Calculated properties

At the DD-RSH-CAM with spin-orbit coupling level, cubic InP in F4̄3m shows a calculated excess of the least direct gap over the band gap by DD-RSH-CAM of 0.00 eV.